InGaZnO4 (amorphous, low density, 5.53 g/cm³), Zn atom (bonded to 4 O; 2.87 Å from the defect) at interstitial H (charge +1; as a hydroxyl; nearest metals Ga at 2.4 Å, In at 2.7 Å, Ga at 2.8 Å, Zn at 2.9 Å and In at 3.5 Å) by HSE06 on r2SCAN geometries (remark: such values missed their lab check; a learned potential made the glass) -> ⁶⁷Zn quadrupole coupling constant (C_Q) 26.6 MHz
tetragonal-phase WSi2(110) / TiN(111) (Ti-terminated) coincidence interface containing interstitial N, interfacial solute density of one atom per 0.71 nm², 4:9 surface cells in coincidence at 0.2°, TiN side strained by 1.2% and 0.4% by RPBE (remark: not checked against measurements; an idealized interface, with no sites tried inside the TiN) -> ground-state-site segregation energy from an interstitial site in bulk WSi2 (negative if energetically favourable) -3.46 eV